Simulation summary

Formula; Symmetry; Functional; Result
KScHBP2O9; P-1; HSE06; "calculated E_g^dir 7.13 eV; calculated E_gap with SO coupling 7.11 eV"
Cr6CN3; P1; r2SCAN; "second-order elastic constant C44 107 GPa; second-order elastic constant C55 122 GPa; second-order elastic constant C66 152 GPa; second-order elastic constant C14 -12.0 GPa; second-order elastic constant C15 7.9 GPa; second-order elastic constant C16 12.0 GPa"
Li2CaMg2Si2; R-3m; r2SCAN; "abs(C_Q) for Ca 0.987 MHz; highest pure quadrupole resonance frequency of calcium 0.211 MHz; Mg-site V_zz -0.55 ×10²¹ V/m²; Mg quadrupolar asymmetry parameter η_Q 0.00; abs(C_Q) for Mg 2.63 MHz; highest pure quadrupole resonance frequency of magnesium 0.788 MHz"
La2PdCu3Sn4; P-4m2; r2SCAN; "width of the hyperbolic region 0.00 eV; average interband ε₂ between 800 and 2500 nm 29"
RbKCd3O4; Cm; r2SCAN; "electron DOS effective mass 0.26 mₑ; N_c at room temperature 3.3e+18 per cm³; energy offset of the second conduction band from the first 3.29 eV; effective mass of holes 4.3 mₑ; m_dh* 7.6 mₑ; effective valence band density of states (300 K) 5.3e+20 per cm³"
UON; Pnma; r2SCAN; E_f -2.62 eV atom⁻¹
Ba2Sb3; P21/c; r2SCAN+rVV10; "mean Bader basin volume V_Bader of Ba 29.7 Å3; mean Bader basin volume V_Bader of Sb 42.6 Å3"
CsNaTeCl6; P312; r2SCAN + spin-orbit coupling; "spin splitting of the valence band 0.00 meV; CB spin splitting 180 meV"